Calculated properties

r2SCAN meta-GGA run on ScPd2Ni (space group P4/mmm), neutral Ni vacancy, 32-atom cell (remark: doubtful) finished: total magnetic moment per cell = 2.503 μB
r2SCAN meta-GGA run on orthorhombic Cs2TeOF4 (space group Cmcm), Sb_{Te} center, 1/4 substitution finished: total magnetic moment per cell = 1 μB, largest single-site spin moment (m_max) = 0.123 μB
SOGGA11 run on cubic ordered Mg0.75Hg0.25Te (space group P-43m), In_{Hg} center, 1/4 substitution (remark: doubtful) finished: total magnetic moment per cell = 0.481 μB, largest single-site spin moment (m_max) = 0.117 μB
r2SCAN meta-GGA run on palmierite-type Ba3Nb2O8, Si_{O} center (2-fold site), 1/32 substitution finished: total magnetic moment per cell = 2 μB
r2SCAN meta-GGA run on β′-molybdic anhydride (space group P21/c), Cd_{Mo} center (4-fold site), 1/8 substitution finished: total magnetic moment per cell = 3.999 μB, largest single-site spin moment (m_max) = 0.977 μB
r2SCAN meta-GGA run on trigonal silver thioaluminate (space group P3m1), Bi_{Ag} center, 1/9 substitution finished: total magnetic moment per cell = 2 μB, largest single-site spin moment (m_max) = 0.407 μB
TASK run on M-yttrium orthotantalate, Li_{Ta} center, 1/8 substitution finished: total magnetic moment per cell = 3.99 μB, largest single-site spin moment (m_max) = 0.754 μB
SOGGA11 run on monoclinic lanthanum yttrium scandium oxide (La3YSc2O9) (space group Cm), F_{O} center (site 3 of 9), 1/27 substitution finished: total magnetic moment per cell = 1 μB, largest single-site spin moment (m_max) = 0.092 μB
r2SCAN meta-GGA run on Dion–Jacobson phase CsSr2Nb3O10, Mo_{Nb} center (6-fold site), 1/6 substitution (remark: doubtful) finished: total magnetic moment per cell = 0.375 μB, largest single-site spin moment (m_max) = 0.135 μB
LMBJ run on SrSiO3 (space group Pm-3m), Re substituting for Si, 1 in 8 finished: total magnetic moment per cell = 3 μB, largest single-site spin moment (m_max) = 2.439 μB
r2SCAN meta-GGA run on SrTiSi2O7 (space group Cmcm), Sb substituting for Si, 1 in 8 finished: total magnetic moment per cell = 1 μB, largest single-site spin moment (m_max) = 0.184 μB
r2SCAN+rVV10 run on cubic LiTaCoAl intermetallic (space group F-43m), V_{Ta}[0] center, 32 atoms/cell (remark: doubtful: the moment doesn't fit the electron count, so bands are partly filled on this k-mesh) finished: total magnetic moment per cell = 1.445 μB, largest single-site spin moment (m_max) = 0.204 μB
GGA-PBEsol run on tetragonal cadmium mercury zinc sulfide (CdHgZn2S4) (space group I-4), V_{Hg}[0] center, 32 atoms/cell (remark: doubtful: the moment doesn't fit the electron count, so bands are partly filled on this k-mesh) finished: total magnetic moment per cell = 0.946 μB, largest single-site spin moment (m_max) = 0.120 μB
r2SCAN+D4 run on monoclinic ordered In0.25Al0.75N (space group Pm), C_{N} center (site 2 of 8), 1/16 substitution finished: total magnetic moment per cell = 1 μB, largest single-site spin moment (m_max) = 0.449 μB
r2SCAN+rVV10 run on rock-salt stannous selenide (space group Fm-3m), Ta_{Sn} center, 1/16 substitution (remark: doubtful: the moment doesn't fit the electron count, so bands are partly filled on this k-mesh) finished: total magnetic moment per cell = 2.098 μB, largest single-site spin moment (m_max) = 1.246 μB
GGA-PBEsol run on hexagonal europium copper antimonide (EuCuSb) (space group P63/mmc), Cu_{Sb}[0] center, 24 atoms/cell finished: total magnetic moment per cell = 56 μB, largest single-site spin moment (m_max) = 6.830 μB
HSEsol run on tetragonal BaLa4FeCu4O13 (space group P4/m), V_{O}[0] center (next to 2 Fe), 46 atoms/cell (remark: doubtful) finished: total magnetic moment per cell = 18 μB
mBEEF run on trigonal HgZn2S2Te (space group P3m1), Sb_{Te} center (next to 4 Zn), 1/8 substitution (remark: doubtful) finished: total magnetic moment per cell = 0.333 μB, largest single-site spin moment (m_max) = 0.075 μB
r2SCAN+D3(BJ) run on orthorhombic lithium zinc orthogermanate (space group Pmn21), V_{Ge}[0] center, 32 atoms/cell finished: total magnetic moment per cell = 4 μB, largest single-site spin moment (m_max) = 0.792 μB
r2SCAN+rVV10 run on orthorhombic scandium zinc rhodium oxide (ScZnRhO4) (space group Imma), Ru_{Rh} center, 1/4 substitution finished: total magnetic moment per cell = 1 μB, largest single-site spin moment (m_max) = 0.720 μB
WC run on tetragonal calcium palladium hydride (Ca2PdH4) (space group I4/mmm), Rh_{Pd} center, 1/5 substitution (remark: doubtful: the moment doesn't fit the electron count, so bands are partly filled on this k-mesh) finished: total magnetic moment per cell = 0.778 μB, largest single-site spin moment (m_max) = 0.318 μB
DFT-LDA run on monoclinic manganese platinum selenide (MnPtSe4) (space group C2/m), vanadium substitutional on Mn, 1/6 substitution (remark: not the ground state; doubtful: the moment doesn't fit the electron count, so bands are partly filled on this k-mesh) finished: total magnetic moment per cell = 15.7 μB, largest single-site spin moment (m_max) = 2.956 μB
r2SCAN meta-GGA run on SrBiSe2F, Si substituting for Bi in a sheet, 1 in 4 finished: total magnetic moment per cell = 1 μB, largest single-site spin moment (m_max) = 0.280 μB
BEEF-vdW run on Mn2Pt9Pd (space group P4/mmm), neutral Pd vacancy, 48-atom cell (remark: doubtful) finished: total magnetic moment per cell = 36.76 μB